Simulation summary

An H atom (neighbours Zn at 1.69 Å (which has 3 O), Zn at 1.70 Å (2 O); nearest O at 2.85 and 2.89 Å) at an O vacancy holding two H (charge 0; as two H on metals; the missing O was bonded to 1 Ga and 2 Zn; nearest metals Zn at 1.5 Å, Zn at 2.7 Å, Zn at 2.8 Å, Zn at 3.5 Å and Ga at 3.5 Å) in amorphous InGaZnO4 was studied in HSE06 on r2SCAN geometries (remark: such values missed their lab check, which had only other elements; a learned potential made the glass; the structure isn't a minimum in HSE06; includes a lasting rearrangement of the glass), where its quadrupole coupling C_Q of ²H equals 0.088 MHz and its field-gradient asymmetry η equals 0.01.